Relaxed structures from a DFT study of interstitial He at the coherent twin boundary on (111) in InP (F-43m); a rotation twin

They can include metastable forms, forms that only their symmetry keeps from distorting, and reference structures, such as a clean host or a free molecule. Many lattices were held, and may come from another functional. Learned potentials proposed many of the starting structures, and made any amorphous part.

A periodic cell with the fault and a point defect at one site (1 He, 120 In and 120 P atoms), relaxed in r2SCAN:
241
Lattice="12.6145 -7.283 0 0 14.566 0 0 0 34.3467" pbc="T T T"
P 6.303 -3.624 2.567
P 10.505 -3.624 2.562
P -0.001 0.014 2.567
P 4.202 0.015 2.571
P 8.405 0.015 2.567
P 12.611 0.015 2.565
P 2.1 3.655 2.566
P 6.303 3.656 2.566
P 10.513 3.66 2.562
P 4.201 7.293 2.562
P 8.406 7.299 2.565
P 2.099 10.942 2.567
In 8.405 -4.84 3.423
In 12.607 -4.838 3.414
In 2.1 -1.198 3.434
In 6.304 -1.198 3.434
In 10.508 -1.197 3.423
In 4.202 2.442 3.432
In 8.411 2.446 3.413
In 12.613 2.442 3.424
In 2.098 6.083 3.423
In 6.305 6.084 3.423
In 10.509 6.087 3.423
In 4.202 9.721 3.414
P 8.403 -4.841 5.998
P 12.59 -4.829 5.988
P 2.107 -1.198 6.008
P 6.301 -1.197 6.009
P 10.507 -1.197 5.998
P 4.204 2.435 6.006
P 8.433 2.455 5.987
P 2.099 6.077 5.998
P 6.307 6.077 5.998
P 10.514 6.086 5.998
P 0.004 9.725 5.998
P 4.203 9.696 5.987
In 10.502 -6.055 6.865
In 8.405 -2.413 6.861
In 12.608 -2.408 6.865
In 2.066 1.248 6.853
In 6.343 1.249 6.852
In 10.52 1.228 6.865
In 4.204 4.864 6.86
In 8.414 4.875 6.865
In 2.098 8.501 6.865
In 6.31 8.502 6.865
In 4.204 12.109 6.853
In 0.003 12.154 6.86
He 4.208 0.011 8.064
P 10.509 -6.06 9.446
P 8.411 -2.42 9.442
P 12.612 -2.417 9.446
P 2.077 1.236 9.447
P 6.333 1.237 9.446
P 10.516 1.223 9.446
P 4.205 4.863 9.442
P 8.414 4.866 9.445
P 2.102 8.501 9.446
P 6.308 8.501 9.445
P 0 12.145 9.442
P 4.205 12.118 9.447
In 8.407 -4.847 10.302
In 12.601 -4.84 10.313
In 2.104 -1.206 10.292
In 6.307 -1.205 10.291
In 10.51 -1.204 10.302
In 4.205 2.433 10.291
In 8.424 2.444 10.313
In 2.103 6.074 10.301
In 6.308 6.074 10.301
In 10.515 6.079 10.302
In 0.003 9.719 10.302
In 4.205 9.703 10.313
P 8.41 -4.85 12.876
P 12.613 -4.848 12.885
P 2.105 -1.208 12.869
P 6.308 -1.208 12.869
P 10.513 -1.208 12.876
P 4.207 2.431 12.868
P 8.415 2.435 12.884
P 2.104 6.073 12.876
P 6.309 6.073 12.876
P 10.514 6.075 12.876
P 0.002 9.716 12.876
P 4.206 9.711 12.885
In 6.309 -3.635 13.732
In 10.51 -3.635 13.737
In 0.004 0.004 13.733
In 4.207 0.005 13.729
In 8.41 0.004 13.732
In 2.106 3.645 13.732
In 6.307 3.645 13.732
In 10.517 3.649 13.738
In 0.002 7.288 13.733
In 4.206 7.283 13.738
In 8.411 7.288 13.733
In 2.104 10.931 13.733
P 6.309 -3.64 16.308
P 10.513 -3.64 16.311
P 0.003 0 16.308
P 4.207 0 16.305
P 8.411 -0.001 16.308
P 2.105 3.641 16.307
P 6.308 3.641 16.308
P 10.515 3.642 16.312
P 0.002 7.283 16.308
P 4.207 7.281 16.311
P 8.412 7.283 16.308
P 2.104 10.926 16.308
In 10.514 -6.07 17.165
In 4.207 -2.427 17.165
In 8.411 -2.427 17.168
In 2.105 1.213 17.165
In 6.308 1.213 17.165
In 10.513 1.213 17.166
In 0.003 4.855 17.165
In 4.207 4.854 17.169
In 8.411 4.855 17.166
In 2.104 8.497 17.165
In 6.309 8.497 17.165
In 0.003 12.139 17.169
P 8.411 -2.431 19.743
P 2.105 1.21 19.741
P 6.309 1.21 19.741
P 10.514 1.21 19.741
P 0.002 4.852 19.741
P 4.207 4.851 19.743
P 8.411 4.852 19.741
P 2.104 8.494 19.741
P 6.309 8.494 19.741
P 10.514 8.493 19.741
P 0.002 12.135 19.743
P 4.207 12.135 19.741
In 6.309 -1.217 20.6
In 10.514 -1.217 20.599
In 0.002 2.424 20.598
In 4.207 2.424 20.6
In 8.411 2.424 20.598
In 2.104 6.066 20.599
In 6.309 6.066 20.599
In 10.513 6.066 20.599
In 0.001 9.707 20.599
In 4.206 9.708 20.598
In 8.412 9.707 20.599
In 2.105 13.349 20.6
P 6.309 -1.216 23.174
P 10.514 -1.217 23.173
P 0.002 2.425 23.173
P 4.206 2.425 23.174
P 8.411 2.425 23.173
P 2.104 6.067 23.173
P 6.309 6.067 23.173
P 10.514 6.066 23.173
P 0.001 9.708 23.173
P 4.206 9.708 23.173
P 8.411 9.708 23.173
P 2.104 13.35 23.174
In 10.514 -3.644 24.036
In 4.206 -0.003 24.036
In 8.411 -0.002 24.036
In 2.104 3.639 24.036
In 6.309 3.639 24.036
In 10.513 3.639 24.036
In 0.001 7.28 24.036
In 4.206 7.281 24.036
In 8.411 7.28 24.036
In 2.104 10.922 24.036
In 6.309 10.922 24.036
In 0.001 14.563 24.036
P 6.308 -3.642 26.617
P 10.513 -3.642 26.617
P 0.001 0 26.617
P 4.206 0 26.617
P 8.411 0 26.617
P 2.103 3.641 26.617
P 6.308 3.641 26.617
P 10.513 3.641 26.618
P 0.001 7.283 26.617
P 4.206 7.283 26.617
P 8.411 7.283 26.617
P 2.103 10.924 26.617
In 8.411 -4.855 27.473
In 2.103 -1.214 27.473
In 6.308 -1.214 27.473
In 10.513 -1.214 27.473
In 0.001 2.427 27.473
In 4.206 2.427 27.473
In 8.41 2.427 27.473
In 2.103 6.069 27.473
In 6.308 6.069 27.473
In 10.513 6.069 27.473
In 0.001 9.711 27.473
In 4.206 9.711 27.473
P 8.409 -4.849 30.047
P 2.102 -1.207 30.047
P 6.306 -1.207 30.047
P 10.512 -1.207 30.047
P 0 2.434 30.048
P 4.204 2.434 30.047
P 8.408 2.434 30.048
P 2.102 6.076 30.048
P 6.307 6.076 30.048
P 10.511 6.076 30.048
P -0.001 9.717 30.048
P 4.204 9.718 30.048
In 10.511 -6.062 30.905
In 4.204 -2.42 30.906
In 8.409 -2.42 30.904
In 2.102 1.221 30.906
In 6.306 1.221 30.906
In 10.511 1.221 30.905
In 0 4.862 30.905
In 4.204 4.862 30.903
In 8.409 4.862 30.905
In 2.102 8.504 30.905
In 6.307 8.504 30.905
In 0 12.146 30.904
P 10.51 -6.056 33.48
P 4.201 -2.414 33.481
P 8.405 -2.414 33.478
P 12.612 -2.415 33.48
P 2.1 1.226 33.481
P 6.303 1.226 33.481
P 10.508 1.227 33.48
P 4.201 4.867 33.478
P 8.406 4.868 33.48
P 12.612 4.869 33.478
P 2.099 8.51 33.48
P 6.304 8.51 33.48
In 12.612 -7.27 34.338
In 6.304 -3.627 34.338
In 10.507 -3.627 34.334
In 4.202 0.013 34.342
In 8.405 0.013 34.338
In 12.611 0.013 34.337
In 2.1 3.654 34.338
In 6.303 3.654 34.338
In 10.51 3.656 34.334
In 4.201 7.294 34.334
In 8.407 7.296 34.336
In 2.099 10.938 34.339

A periodic cell with the fault and a point defect at one site (1 He, 120 In and 120 P atoms), relaxed in r2SCAN:
241
Lattice="12.6145 -7.283 0 0 14.566 0 0 0 34.3467" pbc="T T T"
He 4.205 2.425 0.849
P 6.308 -3.642 2.568
P 10.512 -3.641 2.568
P 0.003 0.002 2.566
P 4.206 0.001 2.567
P 8.408 0.002 2.566
P 2.103 3.642 2.567
P 6.308 3.642 2.568
P 10.513 3.642 2.568
P -0.001 7.284 2.568
P 4.205 7.282 2.566
P 8.411 7.283 2.568
P 2.102 10.924 2.568
In 8.411 -4.855 3.426
In 2.108 -1.212 3.424
In 6.304 -1.213 3.425
In 10.51 -1.212 3.424
In 0.003 2.432 3.425
In 8.409 2.431 3.426
In 2.102 6.067 3.425
In 6.309 6.067 3.426
In 10.517 6.072 3.423
In 0.001 9.711 3.426
In 4.206 9.709 3.423
In 4.206 2.429 3.476
P 8.411 -4.852 6.001
P 2.103 -1.211 6
P 6.309 -1.211 6
P 10.514 -1.21 5.999
P 0 2.432 6.001
P 4.206 2.43 6.036
P 8.412 2.431 6.001
P 2.103 6.074 6.001
P 6.309 6.074 6.001
P 10.513 6.073 5.999
P 0.001 9.714 6
P 4.206 9.715 5.999
In 10.513 -6.066 6.863
In 4.206 -2.423 6.864
In 8.412 -2.424 6.863
In 2.095 1.213 6.872
In 6.317 1.213 6.872
In 10.514 1.217 6.863
In 0.002 4.86 6.864
In 4.206 4.868 6.871
In 8.411 4.859 6.864
In 2.104 8.502 6.863
In 6.308 8.502 6.863
In 0.001 12.142 6.863
P 10.513 -6.062 9.445
P 4.206 -2.421 9.446
P 8.411 -2.421 9.445
P 10.513 1.221 9.445
P 0.001 4.862 9.446
P 8.41 4.863 9.446
P 2.103 8.504 9.445
P 6.308 8.505 9.445
P 0 12.145 9.445
P 2.101 1.219 9.451
P 6.31 1.219 9.451
P 4.206 4.864 9.45
In 8.41 -4.849 10.301
In 2.103 -1.21 10.304
In 6.309 -1.21 10.303
In 10.513 -1.207 10.301
In -0.001 2.435 10.303
In 4.206 2.434 10.301
In 8.412 2.435 10.303
In 2.102 6.077 10.303
In 6.309 6.078 10.302
In 10.513 6.076 10.302
In 0.001 9.717 10.301
In 4.205 9.717 10.302
P 8.409 -4.853 12.875
P 12.613 -4.853 12.877
P 2.102 -1.212 12.878
P 6.307 -1.212 12.877
P 10.511 -1.211 12.876
P 4.204 2.43 12.876
P 8.41 2.431 12.877
P 2.101 6.072 12.877
P 6.307 6.072 12.876
P 10.512 6.072 12.876
P -0.001 9.713 12.876
P 4.204 9.713 12.876
In 6.306 -3.64 13.734
In 10.511 -3.639 13.734
In -0.001 0.002 13.734
In 4.204 0.002 13.733
In 8.409 0.003 13.733
In 2.102 3.644 13.733
In 6.306 3.644 13.733
In 10.512 3.644 13.734
In -0.001 7.286 13.733
In 4.204 7.285 13.733
In 8.409 7.286 13.733
In 2.102 10.926 13.734
P 6.307 -3.639 16.308
P 10.512 -3.639 16.308
P 0 0.002 16.308
P 4.205 0.002 16.308
P 8.41 0.003 16.308
P 2.102 3.644 16.308
P 6.307 3.644 16.307
P 10.513 3.644 16.308
P 0 7.285 16.308
P 4.205 7.285 16.307
P 8.41 7.286 16.308
P 2.103 10.927 16.308
In 10.512 -6.067 17.165
In 4.205 -2.425 17.165
In 8.409 -2.425 17.165
In 2.102 1.216 17.165
In 6.307 1.216 17.165
In 10.512 1.216 17.165
In 0 4.857 17.164
In 4.205 4.857 17.164
In 8.41 4.858 17.164
In 2.102 8.499 17.165
In 6.307 8.499 17.164
In 0 12.141 17.165
P 10.513 -6.069 19.739
P 4.207 -2.428 19.739
P 8.411 -2.428 19.739
P 2.104 1.214 19.739
P 6.309 1.214 19.739
P 10.514 1.214 19.739
P 0.001 4.855 19.739
P 4.206 4.855 19.739
P 8.412 4.855 19.739
P 2.104 8.496 19.739
P 6.309 8.496 19.739
P 0.002 12.138 19.74
In 8.411 -4.855 20.596
In 2.104 -1.214 20.596
In 6.308 -1.214 20.596
In 10.513 -1.214 20.596
In 0.001 2.428 20.596
In 4.206 2.428 20.596
In 8.411 2.427 20.596
In 2.103 6.068 20.596
In 6.309 6.068 20.596
In 10.513 6.069 20.596
In 0.002 9.71 20.596
In 4.206 9.71 20.596
P 6.307 -1.216 23.171
P 10.512 -1.216 23.171
P 0 2.426 23.17
P 4.205 2.425 23.171
P 8.41 2.426 23.17
P 2.102 6.066 23.17
P 6.308 6.066 23.17
P 10.512 6.067 23.17
P 0 9.708 23.17
P 4.205 9.708 23.17
P 8.41 9.708 23.17
P 2.103 13.349 23.171
In 10.512 -3.644 24.033
In 4.205 -0.002 24.034
In 8.409 -0.002 24.031
In 2.102 3.638 24.034
In 6.307 3.638 24.034
In 10.512 3.639 24.033
In 0 7.28 24.033
In 4.205 7.279 24.031
In 8.41 7.28 24.033
In 2.102 10.921 24.033
In 6.307 10.922 24.033
In 0 14.563 24.031
P 10.511 -3.646 26.615
P 4.204 -0.004 26.616
P 8.407 -0.004 26.612
P 12.613 -0.005 26.615
P 2.102 3.636 26.615
P 6.306 3.636 26.615
P 10.511 3.637 26.614
P 4.204 7.275 26.612
P 8.409 7.278 26.614
P 2.102 10.919 26.614
P 6.306 10.919 26.615
P 0.001 14.562 26.612
In 6.306 -1.219 27.47
In 10.509 -1.218 27.468
In -0.001 2.423 27.47
In 4.204 2.423 27.476
In 8.409 2.423 27.47
In 2.101 6.064 27.47
In 6.307 6.064 27.47
In 10.514 6.066 27.468
In -0.001 9.706 27.471
In 4.204 9.702 27.467
In 8.409 9.705 27.471
In 2.102 13.347 27.47
P 8.411 -4.857 30.045
P 2.104 -1.215 30.045
P 6.308 -1.215 30.045
P 10.507 -1.213 30.042
P 0.001 2.426 30.044
P 4.206 2.426 30.05
P 8.41 2.426 30.044
P 2.104 6.067 30.044
P 6.308 6.067 30.044
P 10.519 6.07 30.042
P 0.001 9.709 30.045
P 4.205 9.703 30.041
In 10.514 -6.069 30.903
In 8.408 -2.43 30.904
In 12.611 -2.427 30.891
In 2.102 1.212 30.908
In 6.31 1.212 30.908
In 10.513 1.214 30.904
In 4.206 4.855 30.908
In 8.416 4.856 30.891
In 2.102 8.494 30.903
In 6.309 8.494 30.903
In 0.003 12.136 30.903
In 4.206 12.131 30.891
P 10.516 -6.067 33.478
P 8.406 -2.427 33.479
P 12.587 -2.412 33.466
P 2.104 1.214 33.48
P 6.308 1.214 33.48
P 10.509 1.216 33.479
P 4.206 4.855 33.48
P 8.44 4.871 33.467
P 2.102 8.492 33.478
P 6.309 8.491 33.478
P 0.005 12.139 33.479
P 4.206 12.104 33.466
In 10.503 -3.642 34.341
In 0.005 0.002 34.336
In 4.206 -0.049 34.32
In 8.406 0.002 34.336
In 12.611 0.009 34.34
In 10.524 3.64 34.34
In 2.062 3.665 34.322
In 6.35 3.666 34.322
In 4.205 7.278 34.336
In 8.416 7.292 34.34
In 2.098 10.915 34.341
In 6.314 10.914 34.341

A periodic cell with the fault and a point defect at one site (1 He, 120 In and 120 P atoms), relaxed in r2SCAN:
241
Lattice="12.6145 -7.283 0 0 14.566 0 0 0 34.3467" pbc="T T T"
He 2.1 1.214 1.707
P 10.507 -3.643 2.567
P 4.236 -0.02 2.581
P 8.414 -0.004 2.567
P 12.609 0.006 2.567
P 6.305 3.641 2.567
P 10.503 3.634 2.566
P 2.099 3.68 2.58
P 4.203 7.289 2.567
P 8.399 7.279 2.566
P 12.577 7.262 2.581
P 2.099 10.921 2.567
P 6.309 10.917 2.567
In 12.608 -4.854 3.429
In 6.327 -1.229 3.436
In 10.514 -1.216 3.427
In 4.205 2.429 3.43
In 8.404 2.421 3.426
In 12.608 2.43 3.427
In 2.099 6.095 3.436
In 6.299 6.068 3.426
In 10.485 6.054 3.436
In 4.204 9.713 3.427
In 8.409 9.704 3.427
In 2.099 13.346 3.429
P 12.609 -4.857 6.004
P 6.307 -1.22 6.009
P 10.508 -1.217 6.002
P 4.201 2.425 6.004
P 8.404 2.424 6.001
P 12.609 2.426 6.002
P 2.097 6.072 6.009
P 6.301 6.066 6.002
P 10.502 6.064 6.009
P 4.2 9.709 6.002
P 8.405 9.707 6.002
P 2.098 13.348 6.004
In 8.408 -2.433 6.869
In 12.61 -2.429 6.866
In 2.098 1.211 6.864
In 6.304 1.21 6.866
In 10.507 1.211 6.865
In 4.199 4.854 6.866
In 8.401 4.85 6.869
In 12.608 4.853 6.866
In 2.097 8.499 6.87
In 6.302 8.494 6.865
In 10.507 8.493 6.866
In 4.201 12.135 6.866
P 8.406 -2.432 9.449
P 12.609 -2.431 9.447
P 2.097 1.209 9.445
P 6.302 1.209 9.447
P 10.507 1.21 9.446
P 4.199 4.851 9.447
P 8.402 4.851 9.449
P 12.608 4.851 9.447
P 2.097 8.494 9.45
P 6.301 8.493 9.446
P 10.506 8.493 9.447
P 4.2 12.134 9.447
In 12.61 -4.86 10.301
In 6.302 -1.218 10.302
In 10.508 -1.217 10.303
In 4.199 2.423 10.302
In 8.404 2.423 10.303
In 12.608 2.424 10.304
In 2.097 6.066 10.302
In 6.3 6.066 10.303
In 10.506 6.065 10.302
In 4.2 9.707 10.304
In 8.404 9.706 10.304
In 2.097 13.348 10.302
P 12.612 -4.857 12.876
P 6.305 -1.215 12.877
P 10.51 -1.215 12.877
P 4.203 2.427 12.876
P 8.407 2.426 12.876
P 12.612 2.427 12.878
P 2.1 6.068 12.877
P 6.304 6.069 12.877
P 10.509 6.068 12.876
P 4.203 9.71 12.878
P 8.407 9.71 12.877
P 2.1 13.351 12.876
In 10.51 -3.643 13.733
In 4.203 -0.001 13.733
In 8.408 -0.001 13.733
In 12.613 -0.001 13.734
In 2.1 3.64 13.733
In 6.305 3.641 13.733
In 10.509 3.641 13.734
In 4.202 7.282 13.734
In 8.407 7.282 13.734
In 12.612 7.282 13.733
In 2.1 10.924 13.733
In 6.305 10.924 13.734
P 6.309 -3.638 16.308
P 10.514 -3.639 16.308
P 0.002 0.003 16.308
P 4.206 0.003 16.307
P 8.411 0.003 16.308
P 2.104 3.644 16.307
P 6.309 3.644 16.307
P 10.513 3.645 16.308
P 0.002 7.286 16.308
P 4.206 7.286 16.308
P 8.411 7.286 16.308
P 2.104 10.928 16.308
In 10.514 -6.066 17.164
In 4.206 -2.425 17.164
In 8.412 -2.425 17.165
In 2.104 1.217 17.164
In 6.309 1.217 17.164
In 10.514 1.217 17.164
In 0.002 4.858 17.164
In 4.206 4.858 17.164
In 8.411 4.858 17.165
In 2.104 8.5 17.165
In 6.309 8.5 17.164
In 0.001 12.141 17.164
P 10.516 -6.064 19.739
P 4.209 -2.422 19.739
P 8.414 -2.422 19.739
P 2.107 1.219 19.739
P 6.311 1.219 19.739
P 10.516 1.219 19.738
P 0.004 4.861 19.739
P 4.209 4.861 19.739
P 8.413 4.86 19.739
P 2.106 8.502 19.739
P 6.311 8.502 19.738
P 0.004 12.144 19.739
In 8.413 -4.85 20.595
In 2.106 -1.209 20.596
In 6.311 -1.209 20.596
In 10.516 -1.208 20.596
In 0.004 2.433 20.596
In 4.209 2.433 20.596
In 8.414 2.433 20.596
In 2.107 6.074 20.596
In 6.311 6.075 20.596
In 10.516 6.074 20.596
In 0.004 9.716 20.596
In 4.209 9.716 20.596
P 8.414 -4.851 23.17
P 2.108 -1.21 23.17
P 6.313 -1.21 23.17
P 10.517 -1.209 23.17
P 0.005 2.432 23.17
P 4.211 2.432 23.17
P 8.416 2.432 23.17
P 2.108 6.074 23.17
P 6.313 6.074 23.17
P 10.517 6.073 23.17
P 0.005 9.714 23.17
P 4.211 9.715 23.17
In 6.312 -3.637 24.033
In 10.516 -3.637 24.03
In 0.005 0.004 24.032
In 4.21 0.004 24.032
In 8.415 0.004 24.033
In 2.108 3.646 24.032
In 6.313 3.646 24.031
In 10.517 3.646 24.033
In 0.005 7.287 24.033
In 4.21 7.287 24.033
In 8.415 7.287 24.033
In 2.108 10.927 24.03
P 6.313 -3.638 26.614
P 10.516 -3.637 26.611
P 0.006 0.003 26.613
P 4.211 0.003 26.613
P 8.415 0.004 26.614
P 2.108 3.645 26.613
P 6.316 3.646 26.611
P 10.519 3.645 26.615
P 0.006 7.286 26.614
P 4.211 7.286 26.614
P 8.416 7.287 26.614
P 2.109 10.925 26.611
In 8.415 -4.852 27.47
In 2.109 -1.214 27.465
In 6.313 -1.211 27.471
In 10.518 -1.21 27.47
In 0.004 2.432 27.464
In 4.213 2.432 27.465
In 8.416 2.431 27.47
In 2.108 6.072 27.47
In 6.314 6.072 27.47
In 10.518 6.073 27.471
In 0.006 9.714 27.47
In 4.211 9.713 27.47
P 8.412 -4.854 30.045
P 6.31 -1.213 30.045
P 10.514 -1.212 30.045
P -0.001 2.431 30.037
P 4.212 2.431 30.037
P 8.413 2.429 30.045
P 2.105 6.07 30.045
P 6.311 6.07 30.045
P 10.515 6.07 30.045
P 0.003 9.711 30.045
P 4.208 9.711 30.045
P 2.106 13.347 30.037
In 10.515 -6.068 30.902
In 4.208 -2.428 30.903
In 8.413 -2.427 30.904
In 2.105 1.214 30.873
In 6.311 1.215 30.902
In 10.515 1.215 30.903
In 0.002 4.857 30.902
In 4.208 4.856 30.902
In 8.413 4.856 30.903
In 2.105 8.497 30.904
In 6.31 8.498 30.903
In 0.003 12.139 30.902
P 2.101 1.212 33.437
P 8.409 -2.429 33.479
P 12.612 -2.426 33.477
P 6.309 1.213 33.478
P 10.511 1.213 33.478
P 4.206 4.857 33.477
P 8.408 4.854 33.479
P 12.612 4.852 33.478
P 2.101 8.496 33.479
P 6.306 8.496 33.478
P 10.508 8.497 33.477
P 4.205 12.135 33.478
In 6.308 -3.643 34.338
In 10.512 -3.642 34.338
In 4.208 -0.004 34.334
In 8.41 -0.002 34.338
In 2.102 3.646 34.333
In 6.306 3.64 34.338
In 10.509 3.64 34.337
In -0.001 7.284 34.338
In 4.204 7.284 34.338
In 8.408 7.282 34.337
In 12.609 7.279 34.333
In 2.101 10.924 34.338
